{"formula": "TiPt2Cu", "sg": "P4/mmm", "xc": "DFT (PBEsol)", "elastic stiffness coefficient c44 [GPa]": 86.84}
{"formula": "hexagonal SnPd6Sb2", "sg": "P-62m", "xc": "PET-OMat-S (machine-learned potential)", "elastic stiffness coefficient c44 [GPa]": 42.47, "Poisson's ratio (Hill)": 0.373, "polycrystalline P-wave velocity [km s⁻¹]": 4.101, "S-wave velocity of the polycrystalline material [km s⁻¹]": 1.847, "θ_D from elastic constants [K]": 238.4}
{"formula": "TaMoN", "sg": "R3m", "xc": "MACE-MPA-0 (machine-learned potential)", "elastic stiffness coefficient c44 [GPa]": 28.45, "Poisson's ratio (Hill)": 0.405, "polycrystalline P-wave velocity [km s⁻¹]": 5.017, "S-wave velocity of the polycrystalline material [km s⁻¹]": 2.008, "θ_D from elastic constants [K]": 290.0}
{"formula": "LaZnSi", "sg": "I-4m2", "xc": "MACE-MPA-0 (machine-learned potential)", "elastic stiffness coefficient c44 [GPa]": 54.61, "Poisson's ratio (Hill)": 0.206, "polycrystalline P-wave velocity [km s⁻¹]": 4.893, "S-wave velocity of the polycrystalline material [km s⁻¹]": 2.976, "θ_D from elastic constants [K]": 347.1}
{"formula": "tetragonal Sn6Co4Y", "sg": "I-42m", "xc": "MACE-MPA-0 (machine-learned potential)", "elastic stiffness coefficient c44 [GPa]": 45.60, "Poisson's ratio (Hill)": 0.300, "polycrystalline P-wave velocity [km s⁻¹]": 4.440, "S-wave velocity of the polycrystalline material [km s⁻¹]": 2.373, "θ_D from elastic constants [K]": 295.5}
{"formula": "rhombohedral Al5Ga2P4Sb3", "sg": "R3m", "xc": "MACE-MPA-0 (machine-learned potential)", "elastic stiffness coefficient c44 [GPa]": 28.36, "Poisson's ratio (Hill)": 0.309, "Vickers hardness predicted by an empirical model [GPa]": 4.635}
{"formula": "Cd8Te3Se4S", "sg": "P3m1", "xc": "Stillinger-Weber (force field)", "elastic stiffness coefficient c44 [GPa]": 24.91, "maximum zone-centre phonon frequency ω_max of the modelled cell [cm⁻¹]": 339.0, "Cd2SeS–Cd2TeSe mixing energy (P3m1 endmembers as reference) [meV atom⁻¹]": 2.849, "Poisson's ratio (Hill)": 0.273, "polycrystalline P-wave velocity [km s⁻¹]": 3.834, "S-wave velocity of the polycrystalline material [km s⁻¹]": 2.144}
{"formula": "rhombohedral PbSnO3", "sg": "R-3", "xc": "rVV10", "remark": "doubtful: it relaxed to a cell whose proportions differ from the given one's by over 8%", "elastic stiffness coefficient c44 [GPa]": 27.21, "Poisson's ratio (Hill)": 0.291}
{"formula": "tetragonal AcKCl4", "sg": "P4/mmm", "xc": "PET-OMat-S (machine-learned potential)", "elastic stiffness coefficient c44 [GPa]": 7.55, "Poisson's ratio (Hill)": 0.297}
{"formula": "rhombohedral ordered Ga0.8Al0.2As0.8Sb0.2", "sg": "R3m", "xc": "SevenNet-l3i5 (machine-learned potential)", "elastic stiffness coefficient c44 [GPa]": 24.60, "Poisson's ratio (Hill)": 0.294, "Vickers hardness predicted by an empirical model [GPa]": 4.125, "polycrystalline P-wave velocity [km s⁻¹]": 4.392, "S-wave velocity of the polycrystalline material [km s⁻¹]": 2.371, "θ_D from elastic constants [K]": 270.0}
{"formula": "tetragonal CdAg2GeTe4", "sg": "I-4", "xc": "PET-OMat-S (machine-learned potential)", "elastic stiffness coefficient c44 [GPa]": 18.66, "Poisson's ratio (Hill)": 0.342, "polycrystalline P-wave velocity [km s⁻¹]": 3.120, "S-wave velocity of the polycrystalline material [km s⁻¹]": 1.528, "θ_D from elastic constants [K]": 158.9}
{"formula": "rhombohedral Al2Nb2Ti3", "sg": "R-3m", "xc": "PET-OMat-S (machine-learned potential)", "elastic stiffness coefficient c44 [GPa]": 50.44, "Poisson's ratio (Hill)": 0.320, "polycrystalline P-wave velocity [km s⁻¹]": 5.963, "S-wave velocity of the polycrystalline material [km s⁻¹]": 3.069, "θ_D from elastic constants [K]": 396.8}
{"formula": "rhombohedral ZnK4Sb2", "sg": "R-3m", "xc": "MACE-MPA-0 (machine-learned potential)", "elastic stiffness coefficient c44 [GPa]": 3.97, "Poisson's ratio (Hill)": 0.296, "polycrystalline P-wave velocity [km s⁻¹]": 2.849, "S-wave velocity of the polycrystalline material [km s⁻¹]": 1.534, "θ_D from elastic constants [K]": 144.8}
{"formula": "WPt3Cu2", "sg": "P4/mmm", "xc": "PET-OMAD-S (machine-learned potential)", "elastic stiffness coefficient c44 [GPa]": 115.7, "Poisson's ratio (Hill)": 0.325, "polycrystalline P-wave velocity [km s⁻¹]": 4.339, "S-wave velocity of the polycrystalline material [km s⁻¹]": 2.208, "θ_D from elastic constants [K]": 306.6}
{"formula": "tetragonal ordered CsNa0.5Li0.5Se", "sg": "P-4m2", "xc": "r2SCAN meta-GGA", "elastic stiffness coefficient c44 [GPa]": 6.65, "Poisson's ratio (Hill)": 0.299, "polycrystalline P-wave velocity [km s⁻¹]": 2.910, "S-wave velocity of the polycrystalline material [km s⁻¹]": 1.558, "θ_D from elastic constants [K]": 163.6}
{"formula": "trigonal NbTaVC3", "sg": "P3m1", "xc": "PET-OMat-S (machine-learned potential)", "elastic stiffness coefficient c44 [GPa]": 200.9, "Poisson's ratio (Hill)": 0.247}
{"formula": "Ti2PdSi2", "sg": "P4/mbm", "xc": "PET-OMAD-S (machine-learned potential)", "elastic stiffness coefficient c44 [GPa]": 112.3, "Poisson's ratio (Hill)": 0.248, "polycrystalline P-wave velocity [km s⁻¹]": 6.847, "S-wave velocity of the polycrystalline material [km s⁻¹]": 3.964, "θ_D from elastic constants [K]": 537.4}
{"formula": "trigonal Ba2SH2", "sg": "P-3m1", "xc": "r2SCAN meta-GGA", "elastic stiffness coefficient c44 [GPa]": 22.63, "Poisson's ratio (Hill)": 0.258, "polycrystalline P-wave velocity [km s⁻¹]": 3.995, "S-wave velocity of the polycrystalline material [km s⁻¹]": 2.282, "θ_D from elastic constants [K]": 255.3}
{"formula": "tetragonal CuPt8", "sg": "I4/mmm", "xc": "SevenNet-l3i5 (machine-learned potential)", "elastic stiffness coefficient c44 [GPa]": 82.99, "maximum zone-centre phonon frequency ω_max of the modelled cell [cm⁻¹]": 160.7, "Poisson's ratio (Hill)": 0.375, "polycrystalline P-wave velocity [km s⁻¹]": 3.882, "S-wave velocity of the polycrystalline material [km s⁻¹]": 1.737, "θ_D from elastic constants [K]": 234.7}
{"formula": "tetragonal TlLi2Cl3", "sg": "P-4m2", "xc": "WC", "elastic stiffness coefficient c44 [GPa]": 10.24, "Poisson's ratio (Hill)": 0.343, "polycrystalline P-wave velocity [km s⁻¹]": 3.131, "S-wave velocity of the polycrystalline material [km s⁻¹]": 1.531, "θ_D from elastic constants [K]": 179.8}
{"formula": "tetragonal AgNa2PO4", "sg": "I-42m", "xc": "SevenNet-0 (machine-learned potential)", "elastic stiffness coefficient c44 [GPa]": 23.40, "Poisson's ratio (Hill)": 0.351, "polycrystalline P-wave velocity [km s⁻¹]": 4.686, "S-wave velocity of the polycrystalline material [km s⁻¹]": 2.244, "θ_D from elastic constants [K]": 309.4}
{"formula": "hexagonal Ni2Mo", "sg": "P6/mmm", "xc": "EAM (force field)", "elastic stiffness coefficient c44 [GPa]": 27.36, "Poisson's ratio (Hill)": 0.334, "polycrystalline P-wave velocity [km s⁻¹]": 4.651, "S-wave velocity of the polycrystalline material [km s⁻¹]": 2.321, "θ_D from elastic constants [K]": 328.6}
{"formula": "CaIrNiP2", "sg": "I-4m2", "xc": "PET-OMat-S (machine-learned potential)", "elastic stiffness coefficient c44 [GPa]": 71.47, "Poisson's ratio (Hill)": 0.338, "polycrystalline P-wave velocity [km s⁻¹]": 4.858, "S-wave velocity of the polycrystalline material [km s⁻¹]": 2.405, "θ_D from elastic constants [K]": 323.3}
{"formula": "BaAl4O7", "sg": "P63/m", "xc": "DFT (PBEsol)", "elastic stiffness coefficient c44 [GPa]": 82.69, "maximum zone-centre phonon frequency ω_max of the modelled cell [cm⁻¹]": 876.4, "Poisson's ratio (Hill)": 0.267, "polycrystalline P-wave velocity [km s⁻¹]": 8.044, "S-wave velocity of the polycrystalline material [km s⁻¹]": 4.537, "θ_D from elastic constants [K]": 664.4}
{"formula": "rhombohedral CuAuBa2", "sg": "R3m", "xc": "SevenNet-0 (machine-learned potential)", "elastic stiffness coefficient c44 [GPa]": 9.01, "Poisson's ratio (Hill)": 0.351, "polycrystalline P-wave velocity [km s⁻¹]": 2.614, "S-wave velocity of the polycrystalline material [km s⁻¹]": 1.253, "θ_D from elastic constants [K]": 122.6}
{"formula": "trigonal Pt2PTe3", "sg": "P-3m1", "xc": "MACE-MPA-0 (machine-learned potential)", "elastic stiffness coefficient c44 [GPa]": 10.40, "maximum zone-centre phonon frequency ω_max of the modelled cell [cm⁻¹]": 263.4, "Poisson's ratio (Hill)": 0.287, "polycrystalline P-wave velocity [km s⁻¹]": 2.112, "S-wave velocity of the polycrystalline material [km s⁻¹]": 1.155, "θ_D from elastic constants [K]": 130.5}
{"formula": "trigonal MoVP2", "sg": "P-3m1", "xc": "PET-MAD-S 1.6 (machine-learned potential)", "elastic stiffness coefficient c44 [GPa]": 243.0, "Poisson's ratio (Hill)": 0.190, "polycrystalline P-wave velocity [km s⁻¹]": 8.083, "S-wave velocity of the polycrystalline material [km s⁻¹]": 5.001, "θ_D from elastic constants [K]": 684.0}
{"formula": "Ba5AuAg4", "sg": "P4/mmm", "xc": "PET-MAD-S 1.6 (machine-learned potential)", "elastic stiffness coefficient c44 [GPa]": 12.60, "Poisson's ratio (Hill)": 0.327, "polycrystalline P-wave velocity [km s⁻¹]": 2.713, "S-wave velocity of the polycrystalline material [km s⁻¹]": 1.376, "θ_D from elastic constants [K]": 143.3}
{"formula": "tetragonal AgZr2Sc2", "sg": "I4/mmm", "xc": "SevenNet-l3i5 (machine-learned potential)", "elastic stiffness coefficient c44 [GPa]": 26.19, "Poisson's ratio (Hill)": 0.360, "polycrystalline P-wave velocity [km s⁻¹]": 3.995, "S-wave velocity of the polycrystalline material [km s⁻¹]": 1.871, "θ_D from elastic constants [K]": 222.5}
{"formula": "ThOI2", "sg": "R3m", "xc": "MACE-MPA-0+D3(BJ) (machine-learned potential)", "elastic stiffness coefficient c44 [GPa]": 14.76, "Poisson's ratio (Hill)": 0.296}
{"formula": "trigonal Fe8TaZrHf2", "sg": "P3m1", "xc": "SevenNet-0 (machine-learned potential)", "elastic stiffness coefficient c44 [GPa]": 47.18, "Poisson's ratio (Hill)": 0.344}
{"formula": "hexagonal AuLiC2", "sg": "P-6m2", "xc": "r2SCAN meta-GGA", "elastic stiffness coefficient c44 [GPa]": 3.14, "Poisson's ratio (Hill)": 0.300}